We ran DFT-r2SCAN on CsZnSb in P63/mmc and found that its atomic volume is 36.6 Å³ per atom.

We ran SevenNet-0 (machine-learned potential) on Zr4Ti2O3 in C2/m and found that its v_t (polycrystal) is 2.862 km s⁻¹ and its Debye characteristic temperature from elastic data is 396.5 K.